Calculated properties

CF_ads → C<sub>ads</sub> + F_ads on Ru(0001) (I precoverage = 5.9 nm⁻²), supercell area of 1.02 nm² by r2SCAN+rVV10//rev-vdW-DF2 (remark: not checked against measurements) -> surface reaction energy ΔE, each adsorbate in its own cell -0.27 eV
cubic Mo [Im-3m, cubic], (100) cleavage with Al replacing Mo atoms at the fracture plane, Al areal density 2.52 nm⁻², i.e. 1 per 4 in-plane primitive cells, uncharged cell, interlayer spacing 1.58 Å at the cut by DFT (r2SCAN) (remark: this method missed its lab check; r2SCAN probably overstates the clean faces' magnetism) -> relaxed ΔW<sub>sep</sub> per Al atom (bulk-to-surface E<sub>seg</sub>, negative if embrittling) -1.23 eV, relative change in relaxed W<sub>sep</sub> vs. the pure crystal -7.3 %
cubic ZrC [Fm-3m, cubic], germanium diffusion via vacancies, on the C sublattice, in a pair with one C vacancy by DFT (r2SCAN) -> m_Ge, lowest-energy state 0 μ_B, defect-induced volume change upon relaxation, lowest-energy state 14.4 Å^3, d<sub>min</sub>(Ge-Zr) in the lowest-energy configuration 2.51 Å
Si-Si bond cleavage in SiH(NH<sub>2</sub>)<sub>2</sub>-SiH<sub>3</sub> by HF in aqueous solution (Si-rich SiN_x cluster model), 3 extra explicit H2O, [etchant] = 1 M, associative pathway by PBE0-D3(BJ)/SMD//B3LYP-D4 (remark: this method missed its lab check) -> Gibbs energy change ΔG for forming the prereaction complex from the separated reactants at 25 °C 2.1 kJ/mol, Gibbs free energy change at 25 °C from the separated reactants to transition state 1 (Si-F bond-forming step) 12.2 kJ/mol, free energy of intermediate 1 (adduct) at 25 °C with respect to the separated reactants -41.4 kJ/mol, G<sub>rel</sub> of intermediate 2 (adduct, 25 °C, reference: reactants at infinite separation) 4.9 kJ/mol, Gibbs free energy of TS3 (Si-O bond formation) relative to the separated reactants at 25 °C 16.6 kJ/mol, free energy of adduct intermediate IM3 with respect to the isolated reactants at 25 °C -59.1 kJ/mol
amorphous In-Ga-Zn oxide (In:Ga:Zn = 2:3:1), O atom (bonded to 2 Ga and 2 Zn; 3.60 Å from the defect) at interstitial H (charge -1; as H on metal; nearest metals Ga at 1.9 Å, Ga at 2.0 Å, In at 2.0 Å, Zn at 2.6 Å and In at 3.3 Å) by DFT (r2SCAN) (remark: not checked against measurements; a learned potential made the glass; usually not the lowest form at this charge; without the cell's charged background, about 0.2 eV higher per unit of positive charge; with the core hole its sign may differ) -> O 1s BE shift (initial state only) vs. mean O BE of the defect-free film 0.46 eV, initial-state chemical shift of the O 1s XPS binding energy from the same atom's defect-free value -0.09 eV
monoclinic ZrO<sub>2</sub>, Mn<sub>Zr</sub> defect, charge 0, spin 3/2, about C1 symmetry, nucleus: O with 1 Mn at 1.84 Å and 2 Zr at 2.10 to 2.18 Å, 1.84 Å from the atom with the most spin by r2SCAN on HSE06 geometries -> e²qQ/h for ¹⁷O -4.38 MHz, integrated spin magnetization in the atom's Voronoi volume 0.043 electrons
clean GaAs(001)-β2(2×4), reaction H2O(g) → OH* + H* (dissociative adsorption; OH goes to the Ga atom and H to the As atom) at a threefold atom at the trench's edge and the dimer atom that it bears (bare Ga and bare As), 2.55 nm² cell by ωB97M-V//r2SCAN+rVV10 (remark: r2SCAN+rVV10 missed its lab check on barriers) -> activation barrier from the adsorbed state 1.43 eV, E<sub>TS</sub> − E(separated reactants) 0.56 eV, backward reaction barrier 1.21 eV
polar orthorhombic (Pca21) HfO<sub>2</sub> with La on 6.25% of the cation sites and H on 3.12% of the anion sites, at zero stress, one Hf<sub>30</sub>La<sub>2</sub>O<sub>62</sub>H<sub>2</sub> SQS realization, spatially uniform switching, roles of polar and spacer layers exchanged by r2SCAN+rVV10 (remark: this method missed its lab check; real films switch at far lower fields) -> intrinsic coercive field for forward switching, from the steepest slope of the energy path 16.0 MV/cm, intrinsic coercive field for backward switching, from the steepest slope of the energy path 11.5 MV/cm
ZnSe (F-43m) with Al on 3.12% of the Zn sites (6.9×10²⁰ cm⁻³), periodic array of neutral dopants, at the undoped r2SCAN lattice, no spin-orbit coupling by HSE06 on r2SCAN geometries (remark: not checked against measurements) -> root-mean-square matrix element for electron scattering by dopants, multiplied by the cell volume, at wavevector transfer 0.55 Å⁻¹ and 1.38 eV from the band edge 48 eV Å³
Si3H8 adsorbed on Co/Si-terminated CoSi(100) precovered with 1.3 iPr-amd per nm², 1.56 nm² cell, iPr-amd: N,N'-diisopropylacetamidinate by rev-vdW-DF2 (remark: this method missed its lab check on clean surfaces; an adsorbate has partly split; an adsorbed state may be short-lived; it may split as it lands) -> E<sub>ads</sub> (negative if bound) -3.19 eV
I-transfer step from adsorbed CH<sub>2</sub>ICH to the W(110) surface, CH<sub>2</sub>ICH* → CH<sub>2</sub>CH* + I* by rev-vdW-DF2 (remark: not checked against measurements) -> surface reaction energy ΔE, each adsorbate in its own cell -2.48 eV
H-terminated Ge(111) (one H per surface Ge atom), band of the antisymmetric C-H stretch of CH3 bonded to Si (6 modes per cell) at the reacting site after the step Ge-H* + SiMe3(NMe2) → Ge-SiMe3* + HNMe2, 1.2 nm² surface cell by r2SCAN+rVV10 (remark: the product may have lower forms) -> average bond length for the stretching mode 1.094 Å, Cartesian IFC between the bonded atoms in the bond direction 30.2 eV/Å²
a-HfO<sub>2</sub>/a-SiO<sub>2</sub> MIM structure (TiN(001) electrodes, added O dose of 1.7 × 10¹⁴ atoms/cm²), O atom (bonded to 3 Hf at 2.07 to 2.45 Å and 1 Ti at 2.10 Å; 3.3 Å from the defect's centre; 2.0 Å into the amorphous HfO2 from the electrode's outer plane) at interstitial H (4.0 Å into the amorphous HfO2 from the electrode's outer plane) in a stack by LAK ΔSCF on r2SCAN geometries (remark: atoms' shifts narrowly missed their lab check; one small model of the interface; the stack has a lower, rebuilt form; includes a wider rearrangement of the stack; the shift's zero is unsure by a few tenths of an eV) -> O 1s core-level shift (CLS) referenced to the average binding energy 3 to 5.5 Å from the metal in amorphous HfO<sub>2</sub> with the defect absent -0.34 eV
gas-phase addition Mo((CH3)3CN)2Cl2 + H2O → Mo((CH3)3CNH)((CH3)3CN)(OH)Cl2 by ωB97M-V//ωB97X-D3(BJ) (remark: not checked against measurements) -> ΔH<sub>rxn</sub> at 298 K -44.7 kJ/mol, ΔG of reaction at 100 °C and 1 bar 13.0 kJ/mol, ΔG of reaction at 200 °C and 1 bar 28.3 kJ/mol, ΔG of reaction at 300 °C and 1 bar 43.4 kJ/mol, ΔG of reaction at 400 °C and 1 bar 58.2 kJ/mol
α-cristobalite SiO<sub>2</sub>(101) slab bearing 4.9 single silanols (≡Si-OH) per square nanometer of surface, band of the skeletal bend at N bonded to two C and Hf (mixed with the skeletal bend at Hf bonded to N and four O; one mode per cell) at the reacting site before the step O-Hf(NEtMe)(OH)2* + H2O → O-Hf(OH)3* + HNEtMe (earlier: Hf(NEtMe)4 binds at O-H and loses NEtMe as HNEtMe, then H2O replaces the grafted group's NEtMe with OH, releasing HNEtMe (twice)), 1.6 nm² surface cell by DFT-PBEsol (remark: not checked against measurements; rough, from few k-points) -> absolute IR intensity A per cell (E ∥ surface, both directions summed) 16 km/mol
4H-SiC [P6<sub>3</sub>mc, hexagonal], Mg<sub>Si</sub>-Mg<sub>Si</sub> pair, 4H polytype, charge 0, spin 2, on the hexagonal site of Si and the quasi-cubic site of Si, about C1 symmetry, nucleus: Mg with 4 C at 2.06 to 2.13 Å, part of the defect, 2.06 Å from the atom with the most spin by r2SCAN on HSE06 geometries (remark: a state with opposed spins is lower; the ground state is unsure) -> ²⁵Mg NQCC -5.77 MHz, integrated spin magnetization in the atom's Voronoi volume 0.124 electrons
Br_Mo defect 4.6 Å beneath the Si-terminated hexagonal MoSi<sub>2</sub>(10-11) surface, Br displaced from the lattice site after relaxation by rev-vdW-DF2 (remark: this method missed its lab check on pure metals; a host atom moved far off its site) -> substitution energy of Br for Mo (Br referenced to gas-phase HBr minus ½ H<sub>2</sub>, Mo to solid Mo) 5.83 eV
interstitial H in amorphous In-Sn oxide (In:Sn = 9:1), 153-atom sample no. 3 by HISS + transition-state theory with r2SCAN prefactors (remark: a learned potential made the glass; the activation energy is too high, to judge by measurements on In-Ga-Zn oxides) -> activation energy E<sub>a</sub> for diffusion of the defect with charge +1 between 100 and 400 °C 1.32 eV, lg(D<sub>0</sub> / cm² s⁻¹), charge state +1, Arrhenius fit over 100–400 °C -0.5
ZnO in the P63mc structure containing 5.9×10²⁰ tantalum impurities per cubic centimeter on 1.39% of the zinc lattice positions, neutral dopants in a periodic supercell, lattice constants fixed at the undoped r2SCAN values, 3m site symmetry by DFT (r2SCAN) (remark: not checked against measurements; another form is close in energy, and other methods may prefer it) -> c-axis strain ε<sub>c</sub> for an unconstrained cell 1.027 %, fractional change in lattice spacing normal to c if the supercell were relaxed -0.042 %, solute lattice expansion coefficient (linear strain per solute number density) 5.35 Å^3, computed ΔE<sub>g</sub> from dopant-induced strain only -0.027 eV
Bi solute at the Σ9 (111)/(-1-15)[1-10] asymmetric tilt GB in fcc Cu, solute on the Cu site 1.6 Å away from the interface plane, boundary area of 1.00 nm² per solute atom by DFT (r2SCAN) (remark: this method missed its lab check) -> energy of the segregated solute minus that of the solute on a substitutional site in bulk Cu -0.62 eV
bare a-Al<sub>2</sub>O<sub>3</sub> surface, one impact of a neutral 15 eV Ar atom, θ<sub>in</sub> = 0°, aimed 0.1 Å from the topmost atom, here O, along a line 0.10 Å from O in the top level and 1.49 Å from Al 0.5 Å below the top level, surface at 0 K, depth below the host's top atom, negative if above by r2SCAN molecular dynamics (remark: one trajectory, not a mean; a learned potential made the glass) -> projectile depth in the 97.1 fs snapshot -0.46 Å, projectile depth in the 138.9 fs snapshot -0.65 Å, projectile depth in the 180.9 fs snapshot -0.98 Å, projectile depth in the 222.9 fs snapshot -1.33 Å, projectile depth in the 264.9 fs snapshot -1.67 Å, projectile depth in the 306.9 fs snapshot -2.00 Å
amorphous In-Ga-Zn oxide (In:Ga:Zn = 10:1:1), In atom (with a share of the trapped electrons; neighbours O at 2.09, 2.20, 2.31 and 2.32 Å; nearest metal In at 2.89 Å; 2.71 Å from the defect) at interstitial H (charge -1; as a hydroxyl; nearest metals Ga at 2.5 Å, In at 2.7 Å, In at 2.9 Å, In at 2.9 Å and In at 2.9 Å) by DFT (r2SCAN) (remark: a learned potential made the glass; metals trap two of the electrons, and in HSE06 such forms are almost never as stable as charge +1) -> s-electron gain inside the atomic sphere vs. the same atom with no defect 0.15
polar orthorhombic (Pca21) Hf0.25Zr0.75O2 with Al on 6.25% of the cation sites and compensating vacancies on 1.56% of the O sites, stress-free, one quasi-random Zr23Hf7Al2O63 cell, single domain, axis 1 the long one and 3 along the polarization as counted from fluorite by DFT-PBEsol (remark: not checked against measurements) -> C<sub>11</sub> 309 GPa, C<sub>22</sub> 371 GPa, C<sub>33</sub> 377 GPa, C<sub>23</sub> 127 GPa, C<sub>13</sub> 96 GPa, C<sub>12</sub> 124 GPa
H<sub>3</sub>PO<sub>4</sub>-assisted hydrolysis of the Si–O bond in Si(CH<sub>3</sub>)(OH)<sub>2</sub>-OH (a low-k organosilicate cluster model) in aqueous solution, 3 extra explicit H2O, [etchant] = 1 M, associative pathway by LC-ωPBE-D3(BJ)/SMD//B3LYP-D4 (remark: this method missed its lab check; the change with temperature is unreliable) -> common logarithm of the transition-state theory (TST) rate per bond per second in 1 molar etchant at 80 °C -0.9, common logarithm of the transition-state theory (TST) rate per bond per second in 1 molar etchant at 160 °C -0.4
PH3 adsorbed on bare RuO2(110), coverage 0.85 per nm², reacted: split into PH2 (on O and Ru) and H (on Ru), 1 P-H bond opened by vdW-DF2 (remark: the same calculation in r2SCAN+rVV10 missed its lab check; other products may be lower) -> adsorption energy with surface reaction, referenced to the gas-phase molecule (exothermic negative) -1.32 eV
HfZrO<sub>4</sub> [Pc, monoclinic], H<sub>i</sub>-Y<sub>Zr</sub> pair, chemically ordered alloy, most stable configuration at every charge state by DD-r2SCAN (remark: not checked against measurements) -> V<sub>rel</sub> (q = 0) 7.4 Å^3, biaxial strain coefficient of the formation energy, (001) plane, tensile strain positive, charge state q = 0 -132 meV/%, strain coefficient of the formation energy for uniaxial stress along [100], tension positive, charge state q = 0 -38 meV/%
fluorinated rutile SnO2(110), with 9.3 F per nm², reaction Sn(SCH3)3* + F* + CH3SH(g) → Sn(SCH3)4* + HF(g) at a top Sn atom (originally bonded to 5 O and 1 F), 1.29 nm² cell by r2SCAN+rVV10 (remark: not checked against measurements; a state may be metastable; sensitive to the slab's thickness) -> reaction energy of ligand uptake 1.18 eV
tetragonal GeO<sub>2</sub>, W<sub>Ge</sub> defect, +2 charge state, 1 × 10²⁰ defects per cm³, excluding scattering by free carriers, isotropic average by HSE06 (partly with r2SCAN force constants) + T-matrix and Boltzmann transport (remark: the same calculation in r2SCAN missed its lab check on dopants that give free carriers; the defect's scattering is probably a little low) -> κ<sub>lat</sub>(200 K) 52.0 W/mK, κ<sub>lat</sub>(400 K) 27.2 W/mK, κ<sub>lat</sub>(600 K) 18.7 W/mK
Br-modified a-InGaZnO<sub>4</sub> (O → 2 Br, 3.4 per nm²), initially bare, recoil ejection of InBr from the surface, outward-normal kick to InBr (3× In-O, 2× In-Br surface bonds, In at −1.86 Å relative to the highest atom), 1.16 nm² cell area, 0 K, one trajectory, 8.879 eV recoil by r2SCAN molecular dynamics (remark: a learned potential made the glass) -> increase in potential energy at t = 20.04 fs 1.07 eV, increase in potential energy at t = 38.04 fs 2.27 eV, increase in potential energy at t = 59.04 fs 3.38 eV, increase in potential energy at t = 86.04 fs 4.35 eV, increase in potential energy at t = 116.04 fs 5.18 eV, increase in potential energy at t = 152.04 fs 5.76 eV
individual indium atom on otherwise adsorbate-free silicon (100) with rows of buckled dimers forming a p(2×2) structure by transition-state theory on r2SCAN+rVV10 (remark: this method missed its lab check on barriers; may depend on the cell and k-mesh) -> site-to-site jump frequency per path along the easiest direction at 25 °C 3.2e+07 s⁻¹, site-to-site jump frequency per path along the easiest direction at 100 °C 3.3e+08 s⁻¹, site-to-site jump frequency per path along the easiest direction at 250 °C 4.7e+09 s⁻¹, site-to-site jump frequency per path along the easiest direction at 400 °C 2e+10 s⁻¹
clean (111) surface of Pt, reaction W(CO)5* → W(CO)4* + CO* (further dissociation; following W(CO)6 → W(CO)5* + CO*; the grafted W is bonded to four Pt of the surface), 1.07 nm² supercell by r2SCAN+rVV10 (remark: not checked against measurements; its electronic state is in doubt) -> forward activation energy 0.18 eV, backward reaction barrier 0.13 eV
hexagonal BN, Si<sub>B</sub>-B<sub>N</sub> pair, at the measured lattice, charge 0, spin 1/2, about Cs symmetry, nucleus: N with 3 B at 1.45 to 1.46 Å, 3.18 Å from the atom with the most spin by hybrid DFT (HSE06) -> nitrogen-14 hyperfine interaction tensor eigenvalue closest to zero 1.94 MHz, intermediate-magnitude principal value of the ¹⁴N hyperfine tensor 2.02 MHz, principal ¹⁴N hyperfine coupling constant of largest magnitude 4.83 MHz, core contribution to A<sub>iso</sub>(¹⁴N) -0.82 MHz